Computed values

* monoclinic Ag2CdSnSeS3 (Cm, monoclinic), Sr_Ag, in the growth that favours it most: r2SCAN+rVV10 with HSE06 band edges formation energy with Fermi level in mid gap 1.10 eV
* monoclinic C4H4CaO6 (C2/c, monoclinic), V_Ca, in equilibrium with the phases into which the crystal would decompose: r2SCAN+rVV10 with HSE06 band edges (remark: further charges may be stable) formation energy with Fermi level at valence band top (charge 0) 2.89 eV, formation energy with Fermi level at valence band top (charge -1) 6.54 eV, formation energy with Fermi level at valence band top (charge -2) 8.91 eV
* α-quartz SiO2, Zn_Si: HSE emission width at 300 K (electron capture at charge -1) 0.73 eV
* orthorhombic perovskite SrZrO3 (Pnma, orthorhombic): r²SCAN calculated least direct gap 4.31 eV
* (10-2) monoclinic Rb2Mn(SO4)2·6H2O surface (P2_1/c, monoclinic), terminated by H over H and H, from the bulk band edges: r2SCAN+U electron affinity 0.9 eV
* Ca3Ge0.762Pb0.238O (Pm-3m, cubic), random alloy: r²SCAN formation energy -1.7 eV/atom
* cubic InP (F-43m, cubic), H_i–N_P center: r²SCAN (remark: at or just beyond a band edge in HSE06) transition level above valence band (0/-1) 1.14 eV
* α-Al2O3, La_Al–F_O center: PBE0 (remark: the host may rearrange around F_O–La_Al(+3)) transition level above valence band (+3/+2) 0.41 eV
* trigonal ordered ZnTe0.5Se0.5 (P3m1, trigonal), neutral V_Te, Te-rich: r2SCAN+rVV10 formation energy 3.0 eV
* monoclinic BiSbTe3 (P2/m, monoclinic), Mn_Sb: r2SCAN+rVV10 with HSE06 band edges (remark: further charges may be stable) unpaired electrons (charge -1) 5
* Ba2GeTe2S2 (P21/m), (10-1) surface, ending in Ba over Te and 2 S, from the bulk band edges: r2SCAN+rVV10 ionization energy 4.2 eV
* (0001) trigonal CaAl2Ge2 surface (P-3m1, trigonal), terminated by half a plane of Ca over Ge: r²SCAN tensile surface stress averaged over directions -0.4 N/m
* ZrSi2O6 (C2/c), interstitial H: r2SCAN with HSE06 band edges (remark: further charges may be stable) transition level above valence band (+1/-1) 4.75 eV, transition level below conduction band (+1/-1) 2.04 eV
* wurtzite ZnO (P63mc), N on O's site next to S on O's site: r²SCAN (remark: N_O–S_O(+4) may not be converged; N_O–S_O can rearrange into a lower defect) transition level above valence band (+4/+3) -0.61 eV
* Zn0.062Ge0.938Se (Pnma, orthorhombic), random alloy: r2SCAN+rVV10 formation energy -0.2 eV/atom
* (201) orthorhombic Ca2HfS4 surface (Cmmm, orthorhombic), terminated by S over Ca2HfS2: r²SCAN calculated gap at face 2.08 eV
* ceria (CeO2) (Fm-3m), C on O's site: HSE (remark: further charges may be stable) zero phonon line (hole capture at charge -1) 2.56 eV, relaxation energy (hole capture at charge -1) 0.70 eV, mean phonon energy (hole capture at charge -1) 46 meV, lower bound on the Huang Rhys factor (hole capture at charge -1) 15.1, classical barrier to nonradiative capture (hole capture at charge -1) 1.23 eV, emission peak if radiative (hole capture at charge -1) 1.86 eV
* tetragonal ordered PbZr0.75Ti0.25O3 (I4mm, tetragonal), neutral V_Zr, site 4b at 0 0.5 0.28, Zr-rich: r²SCAN (remark: Another defect let the crystal relax to a form that is 3 meV per atom lower, so the crystal is unstable at 0 K) formation energy 13.2 eV
* tetragonal Ga4SnSb2Se (I-42m, tetragonal), C_Sb: HSE transition level above valence band (0/-1) 0.02 eV, transition level below conduction band (0/-1) 0.65 eV
* V8N (P42/mnm), (100) surface, ending in V over V and 2 V: r²SCAN tensile surface stress averaged over directions 3.0 N/m
* 4H-SnS2: r2SCAN+rVV10 energy above hull 0.0 meV/atom, cohesive energy 3.73 eV/atom, density 4.38 g/cm³, formation energy with spin-orbit coupling -0.516 eV/atom; vs lab value: SnS2 (P-3m1): cohesive energy = 3.49 eV per atom (heats of formation); SnS2 (berndtite, P-3m1): formation enthalpy = -40 kcal/mol, or -0.578 eV/atom; SnS2 (α): density = 4.5 g/cm³
* RuSi (C2/m), (20-1) surface, ending in Si over Ru: r²SCAN outer atoms move out from slab middle (Si) -0.21 Å
* perovskite GdVO3: r2SCAN+U formation energy -3.2 eV/atom
* hexagonal La2O3 (P-3m1), interstitial Cl, in the growth that favours it most: r2SCAN with HSE06 band edges formation energy with Fermi level at valence band top (charge +2) 0.30 eV, formation energy with Fermi level at valence band top (charge +1) 2.57 eV, formation energy with Fermi level at valence band top (charge 0) 3.57 eV, formation energy with Fermi level at valence band top (charge -1) 5.71 eV